Formula; Space group; System; Theory; Mean atomic volume [Å³ per atom]
Cs2Lu2Bi2S; I4/mmm; uniaxial strain ∥ [100]: +1.6%; PET-OMat-S (machine-learned potential); 39.0